PBEsol + defect scattering theory run on orthorhombic TiSi (titanium monosilicide) (space group Pnma, #62), N–vacancy defect pair (N_i–V_Ti) (remark: not checked against measurements; only the initial slope, as a whole at.% may add far less) finished: residual resistivity in the dilute limit (averaged over directions) = 110 μΩ cm per at.%
PBEsol + defect scattering theory run on cubic Al3Lu (space group Pm-3m, #221), O–vacancy defect pair (O_i–V_Lu) (remark: not checked against measurements) finished: residual resistivity in the dilute limit = 23.4 μΩ cm per at.%
r2SCAN + defect scattering theory run on Pt2Al3 (space group P-3m1), C at a vacancy of Pt near Pt on Al's site, replacing one 2d Al atom (remark: not checked against measurements; less reliable, as a host atom has left its site) finished: residual resistivity in the dilute limit (averaged over directions) = 58.5 μΩ cm per at.%, residual resistivity in the dilute limit (along a) = 41.0 μΩ cm per at.%, residual resistivity in the dilute limit (along c) = 93.6 μΩ cm per at.%
RPBE + defect scattering theory run on cubic NiSi2 (nickel disilicide) (space group Fm-3m, #225), N–vacancy defect pair (N_i–V_Si), in a hole beside the vacant site (remark: not checked against measurements; the real crystal may never be dilute in its defects) finished: residual resistivity in the dilute limit = 31.5 μΩ cm per at.%
RPBE + defect scattering theory run on cubic RuAl (ruthenium aluminide) (space group Pm-3m, #221), C–vacancy defect pair (C_i–V_Ru) (remark: not checked against measurements) finished: residual resistivity in the dilute limit = 9.71 μΩ cm per at.%
RPBE + defect scattering theory run on monoclinic AuAl (space group P2_1/m, #11), O at a vacancy of Au near Au on Al's site, replacing one 2e Al atom whose nearest neighbor is Au at 2.59 Å, cell with β = 92° (remark: not checked against measurements) finished: residual resistivity in the dilute limit (averaged over directions) = 23.9 μΩ cm per at.%
RPBE + defect scattering theory run on tetragonal Al3Hf (space group I4/mmm, #139), C–vacancy defect pair (C_i–V_Al), vacancy on the 4d Al site, in a hole beside the vacant site, D022 structure (remark: not checked against measurements) finished: residual resistivity in the dilute limit (averaged over directions) = 26.1 μΩ cm per at.%
LAK + defect scattering theory run on Ru2Si (space group Pnma), interstitial C next to a vacancy of Ru, vacancy on the 4c Ru site whose nearest neighbor is Si at 2.45 Å (remark: not checked against measurements) finished: residual resistivity in the dilute limit (averaged over directions) = 47.8 μΩ cm per at.%
LAK + defect scattering theory run on cubic Al3Li (space group Pm-3m, #221), Cl at a vacancy of Al near Al on Li's site (remark: not checked against measurements) finished: residual resistivity in the dilute limit = 14.4 μΩ cm per at.%
r2SCAN + defect scattering theory run on CuAl (space group C2/m), rearranged defect that began as H on Al's site, begun on the 4i Al site whose nearest neighbor is Cu at 2.50 Å, cell with β = 125° (remark: not checked against measurements; a host atom left its site as it relaxed) finished: residual resistivity in the dilute limit (averaged over directions) = 7.28 μΩ cm per at.%, residual resistivity in the dilute limit (along a) = 7.34 μΩ cm per at.%, residual resistivity in the dilute limit (along b) = 8.24 μΩ cm per at.%, residual resistivity in the dilute limit (along c) = 5.68 μΩ cm per at.%